Simulation summary

DFT-r2SCAN predicts that CoAcIO₆ [#149] has an electron density of states mass of 1.3 m_e, an effective density of conduction states at 300 K of 3.9e+19 per cm³, a distance to the next conduction band of its spin of 0.05 eV, a hole density of states mass of 31 m_e, an effective density of valence states at 300 K of 4.3e+21 per cm³ and a distance to the next valence band of its spin of 0.00 eV.

DFT-r2SCAN gives GaRh₂SrSi [#129] a colour CIELAB (L*) of 79, a colour CIELAB (a*) of 2, a colour CIELAB (b*) of 5 and a colour CIELAB (C*) of 5.

DFT-r2SCAN predicts that Al₄AgPt₃La₂ [#115] has a width of hyperbolic range of 0.00 eV and a mean interband ε2 from 800 to 2500 nm of 39.

DFT-HSE06 predicts that AuCs₅Br₄ [#139] has a calculated least direct gap of 3.23 eV, a calculated band gap with spin-orbit coupling of 3.18 eV and a calculated least direct gap with spin-orbit coupling of 3.18 eV.

DFT-r2SCAN gives Sc₄TeSe [#11] a states at Fermi level with spin-orbit coupling of 0.63 per eV per atom.

DFT-r2SCAN gives Fe₇Y₂ [#166] a states at the Fermi level of 0.65 per eV per atom.

DFT-r2SCAN gives TlNaS₂O₇ [#2] an electron effective mass of 0.82 m_e.

DFT-r2SCAN predicts that ZnAu₅Mg [#123] has a plasma frequency of 7.66 eV, a rms Fermi velocity of 11.4 ×10⁵ m/s, a resistivity times mean free path of 9.98 ×10⁻¹⁶ Ω m², a lowest plasma frequency of 7.14 eV, a highest plasma frequency of 7.90 eV and a resistivity times mean free path along best axis of 9.26 ×10⁻¹⁶ Ω m².

DFT-r2SCAN predicts that the 99Ru Mössbauer parameters of RuFeLi₄O₆ [#5] has an isomer shift against Ru metal (Ru) of 0.05 mm/s, a quadrupole coupling (Ru) of -0.07 mm/s, a field gradient Vzz (Ru) of -0.94 ×10²¹ V/m² and a field gradient's asymmetry (Ru) of 0.01.

r2SCAN+rVV10 predicts that K2ZrAs2S6 [P-3] has an electrons per atom (filled shells, S 3p) of 4.7 and a band centre from the valence band top (filled shells, S 3p) of -2.00 eV.

DFT-r2SCAN gives Zn₁₅Rh₂La₂ [#166] a plasma frequency of 3.37 eV, a rms Fermi velocity of 4.43 ×10⁵ m/s, a resistivity times mean free path of 20.8 ×10⁻¹⁶ Ω m², a lowest plasma frequency of 2.94 eV, a highest plasma frequency of 4.11 eV and a resistivity times mean free path along best axis of 15.4 ×10⁻¹⁶ Ω m².

DFT-r2SCAN gives Ba5Ru2O9Cl2 [P63/mmc] an electron effective mass of 3.70 m_e.

r2SCAN+U+rVV10 gives TiCu₂KCl₈ [#2] a largest spin moment within a sphere of 0.32 μB.

DFT-r2SCAN predicts that La3AgGa3Ge2 [P-62m] has a mean Bader basin volume (La) of 23.2 Å³, a mean Bader basin volume (Ag) of 21.9 Å³, a mean Bader basin volume (Ga) of 21.6 Å³ and a mean Bader basin volume (Ge) of 26.9 Å³.

DFT-r2SCAN gives Hf₃Se [#63] a states at the Fermi level of 0.55 per eV per atom.

DFT-r2SCAN gives Sc5Sn2As [I4/mcm] an electrons outside the atoms per formula unit of 0.33.

r2SCAN+rVV10 predicts that AuRb₄OBr [#107] has a hole mass (in the ab plane) of 0.96 m_e.

DFT-r2SCAN predicts that KBiO2 [C2/c] has a shear modulus of 19.4 GPa, a Young's modulus of 48.6 GPa, a Poisson ratio of 0.25, a density of 6.08 g/cm³, a hydrostatic bulk modulus of 27.6 GPa and a universal anisotropy index of 1.7.

r2SCAN+rVV10 predicts that Bi₃SbSe₃ [#11] has a shear modulus of 15.8 GPa, a Young's modulus of 39.5 GPa, a Poisson ratio of 0.25, a density of 7.31 g/cm³, a hydrostatic bulk modulus of 21.8 GPa and a universal anisotropy index of 5.5.

DFT-r2SCAN predicts that Ga₂AuCuCa [#119] has a reflectance (450 nm) of 54 %, a reflectance (550 nm) of 70 %, a reflectance (633 nm) of 72 % and a reflectance (650 nm) of 71 %.

DFT-r2SCAN gives Ni₆MgSb [#25] a states at Fermi level with spin-orbit coupling of 0.68 per eV per atom.

r2SCAN+rVV10 gives BiSn₂As [#166] a volume of 27.1 Å³/atom.

DFT-r2SCAN gives SrYB₂O₆ [#148] a field gradient Vzz (Sr) of -2.78 ×10²¹ V/m², a field gradient's asymmetry (Sr) of 0.00, a quadrupole coupling size (Sr) of 20.5 MHz, a highest NQR line (Sr) of 3.42 MHz, a field gradient Vzz (Y) of -3.54 ×10²¹ V/m² and a field gradient's asymmetry (Y) of 0.00.

r2SCAN+SOC predicts that ScNaCs₂P₂ [#72] has a valence spin splitting of 0.00 meV, a valence spin splitting coefficient α of 0.00 eV Å, a conduction spin splitting of 0.00 meV and a conduction spin splitting coefficient α of 0.00 eV Å.

r2SCAN+rVV10 gives InLiNa₂Sb₂ [#72] an electron effective mass of 0.40 m_e.

DFT-r2SCAN gives InHg₂Li₈ [#166] a volume of 17.8 Å³/atom.

r2SCAN+rVV10 predicts that NpUNaS₄ [#74] has a field gradient Vzz (Na) of -0.061 ×10²¹ V/m², a field gradient's asymmetry (Na) of 0.30, a quadrupole coupling size (Na) of 0.153 MHz and a highest NQR line (Na) of 0.078 MHz.

DFT-r2SCAN predicts that Pd₇Ca₂Si₄ [#31] has an electrons per atom (filled shells, Pd 4d) of 9.3, a band centre from the Fermi level (filled shells, Pd 4d) of -3.76 eV, an electrons per atom (filled shells, Si 3p) of 3.0 and a band centre from the Fermi level (filled shells, Si 3p) of -3.66 eV.

DFT-r2SCAN gives Np₂PbLiO₈ [#12] a magnetisation of 0.065 T and a spin polarisation at Fermi level of 100 %.

DFT-r2SCAN predicts that MnV₁₀ [#12] has a largest spin moment within a sphere of 2.12 μB.

DFT-r2SCAN gives Mg6CuGa [I4/mmm] a reflectance (450 nm) of 88 %, a reflectance (550 nm) of 87 %, a reflectance (633 nm) of 87 % and a reflectance (650 nm) of 86 %.

DFT-r2SCAN gives Heusler AlVCo₂ an absorption of a small sphere in water (400 to 700 nm) of 6.1 μm²/μm³ and an absorption of a small sphere in water (700 to 1350 nm) of 2.3 μm²/μm³.